{"formula": "Ga2Ru2LaC", "sg": "P4/mmm", "xc": "PET-OMAD-S (machine-learned potential)", "bulk modulus B0 [GPa]": 146}
{"formula": "AlIn7As8", "sg": "R3m", "xc": "GGA-PBEsol", "lowest optical phonon frequency at Γ (imaginary shown as negative) [1/cm]": 22.48, "average κL at 300 K [W/(m K)]": 14.47, "lattice thermal conductivity perpendicular to the c axis at 300 K [W/(m K)]": 15.61, "c-axis phonon thermal conductivity κph at T = 300 K [W/(m K)]": 12.19, "lattice thermal conductivity (κxx + κyy + κzz)/3 at 300 K with one isotope per element [W/(m K)]": 14.49}
{"formula": "Sn2ZrO6", "sg": "P-31m", "xc": "DFT-LDA", "elastic constant C33 [GPa]": 231.9, "elastic constant C44 [GPa]": 134.5, "ν_VRH": 0.294, "polycrystalline longitudinal elastic wave velocity vl [km/s]": 7.214, "vt (polycrystal) [km/s]": 3.896, "elastic Debye temperature θD [K]": 565.2}
{"formula": "Cd3MgSeTe2S", "sg": "Pm", "xc": "HSE", "E_form [eV atom⁻¹]": -0.8}